Calculated properties

OH-terminated α-cristobalite SiO2(101) with 4.9 single Si-OH groups per nm², band of the O-H stretch of OH bonded to Hf (one mode per cell) at the reacting site after the step Hf-O-H* + ZnEt2 → Hf-O-ZnEt* + C2H6 (earlier: HfCl4 binds at O-H and loses Cl as HCl, then H2O replaces the grafted group's Cl with OH, releasing HCl (three times)), lateral cell size 1.6 nm²
functional: PBEsol
remark: not checked against measurements; another conformer than in r2SCAN+rVV10; the product may have lower forms
infrared intensity I⊥ (per cell, field perpendicular to the surface plane): 3.0 km/mol